When orthorhombic Ag<sub>3</sub>NiCo<sub>4</sub> [#65] is calculated with DFT (LDA) (remark: doubtful: the cell and its end members may not have kept one structure), the ΔE<sub>mix</sub> vs. Cmmm Ni<sub>5</sub>Ag<sub>3</sub> and Cmmm Co<sub>5</sub>Ag<sub>3</sub> is 21.34 meV per atom.